Simulation summary

PBE run on double perovskite WCoBa2O6 (remark: doubtful) finished: density of states within about 0.4 eV of the Fermi level = 0.316 states/eV per atom, spin polarisation near the Fermi level = -98.64 %